Calculated properties

RhBO₃ (R3̄c), Pb_Rh, 1 of 8 replaced
functional: DFT-HSE06
calculated widest band gap in the vicinity of the Fermi level: 1.464 eV
calculated gap between the highest occupied and lowest unoccupied levels: 0.000 eV

BaRhPt2Ga4 (R-3m), neutral Pt vacancy, 32-atom cell
functional: MS-B86bl
N(E) within ~0.4 eV of E_F: 0.403 states/eV per atom

Ni₃Pt₃Fe (Cm)
functional: DFT-r2SCAN
average volume per atom: 13.2 Å³ per atom

Hf5N4 (R-3m), Ta substituting for Hf (site 1 of 3), 1 in 20
functional: rev-vdW-DF2
remark: doubtful: it includes the strain energy of another functional's geometry
substitution energy E_sub: 1.71 eV

TiHf6Zr2 (Amm2)
functional: DFT-HSE06
average volume per atom: 21.9 Å³ per atom

Ga₂Pd₃Hf (P3̄m1), neutral v_Ga (next to 3 Ga, 3 Hf and 8 Pd), 36-site supercell, all Δμ = 0 relative to the elemental phases
functional: DFT-r2SCAN
formation energy: 1.20 eV

PtTiS₃Te (P3m1)
functional: HSE06+D3(BJ)
N(E) within ~0.4 eV of E_F: 0.256 states/eV per atom

Al₂Ni₂Co, thin film exposing the (101̄1) face, thickness: approx. 9 Å, indexing: ordered cell, substitution: In for outermost Al
functional: DFT-r2SCAN
N(E) within ~0.2 eV of E_F: 0.705 states/eV per atom

GeS (Cmcm)
functional: HSE06+D3(BJ)
calculated bandgap energy: 0.53 eV
experimental value: GeS (orthorhombic distorted rocksalt, Pnma): band gap 1.7 eV

KRh2As2 (I4/mmm)
functional: DFT-r2SCAN
enthalpy of formation: -0.71 eV/atom

IrPdV₁₄ (Pm3̄m)
functional: DFT-PBEsol
enthalpy of formation: -0.18 eV/atom

TaIr2Cu (P4/mmm), Hf substituting for Ta, 1 in 8
functional: DFT-HSE06
N(E) within ~0.4 eV of E_F: 0.137 states/eV per atom

Ca₃SrBa₄Te₈ (R3̄m)
functional: TM
remark: doubtful: the result may have an error that comes from the set-up or the analysis
CBM effective mass: 0.38 mₑ

RhSrAs (P6₃/mmc), (112̄0) slab, film thickness 6.2 Å
functional: r2SCAN+SOC
calculated bandgap energy: 0.00 eV

Zr₂YN₃ (P3̄m1), (101̄0) slab, film thickness 14.2 Å
functional: r2SCAN+SOC
surface energy γ: 2.77 J/m2

Al₂CuNi (R3m), (112̄0) slab, film thickness 6.8 Å
functional: MACE-MPA-0 (machine-learned potential)
surface energy γ: 1.25 J/m2

Al₄ZnAg₃Ba₂ (P4̄m2), neutral v_Al (site 1 of 3), 30-atom supercell
functional: DFT-r2SCAN
N(E) within ~0.4 eV of E_F: 0.566 states/eV per atom

Fe₂RuZr₃ (P4/mmm)
functional: DFT-PBEsol
elastic constant C13: 111.1 GPa
elastic constant C33: 318.2 GPa
elastic constant C44: 50.22 GPa
largest on-site spin moment: 0.279 μB
polycrystalline Poisson's ratio ν (Hill average): 0.333
polycrystalline longitudinal elastic wave velocity v_l: 5.624 km/s

AuCu4In (F-43m), Ag substituting for In, 1 in 4
functional: DFT-PBEsol
N(E) within ~0.4 eV of E_F: 0.334 states/eV per atom

MoV₂SrO₈ (C2/m)
functional: DFT-r2SCAN
average volume per atom: 15.0 Å³ per atom

Hg₅SeTe₄ (I4̄), Ga_Hg (next to 4 Te), 1 of 15 replaced
functional: DFT-HSE06
calculated gap between the highest occupied and lowest unoccupied levels: 0.000 eV

MnNa₂SiSe₄ (P4̄), neutral Si_Mn (site 2 of 2), 32-atom supercell
functional: DFT-HSE06
calculated widest band gap in the vicinity of the Fermi level: 1.785 eV
calculated gap between the highest occupied and lowest unoccupied levels: 1.785 eV
net spin magnetic moment per cell: 5 μB
largest on-site spin moment: 4.466 μB

MgHfZn11 (P-1), Li substituting for Zn (site 5 of 7), 1 in 22
functional: DFT-PBEsol
substitution energy E_sub: -0.22 eV

Tl₃Ca (Pm3̄m)
functional: DFT (LDA)
N(E) within ~0.4 eV of E_F: 0.543 states/eV per atom

Al₂Ga₃P₂Sb₃ (R3m)
functional: PET-OMat-S (machine-learned potential)
elastic constant C44: 28.30 GPa
polycrystalline Poisson's ratio ν (Hill average): 0.256
empirically estimated Vickers hardness: 4.783 GPa
polycrystalline longitudinal elastic wave velocity v_l: 4.698 km/s
transverse wave speed c_T in a polycrystalline solid: 2.692 km/s
θ_D from elastic constants: 299.7 K

RbSiH₃ (P2₁/m), (010) slab, film thickness 13.4 Å
functional: DFT-PBEsol
calculated smallest direct gap: 2.272 eV

Ti₂LaKO₆ (Amm2), S_O (site 3 of 3), 1 of 24 replaced
functional: DFT-PBEsol
lattice parameter a: 8.044 angstrom
unit-cell parameter b: 5.497 angstrom
c-axis length: 5.511 angstrom
average nearest-neighbor distance at the 2-coordinate dopant site: 2.318 angstrom
relative change in volume per atom: 3.527 %

PbSn₄Ge₃Se₂Te₆ (Pm)
functional: DFT-PBEsol
mixing energy relative to Sn₂Ge₂SeTe₃ and Sn₂Pb₂SeTe₃ in the R3m structure: 4.248 meV/atom

In₇NP₆ (Cm)
functional: r2SCAN+D3(BJ)
calculated gap between the highest occupied and lowest unoccupied levels: 0.135 eV

Zr₃HfS₈ (P2/m)
functional: HSE06+D3(BJ)
calculated bandgap energy: 1.67 eV

IrRuO₄ (Cmmm), (010) slab, film thickness 9.5 Å
functional: DFT-PBEsol
WF: 5.76 eV

In₇AgBa₂ (P4̄m2), neutral v_In (site 1 of 5), 30-atom supercell
functional: DFT-PBEsol
N(E) within ~0.4 eV of E_F: 0.432 states/eV per atom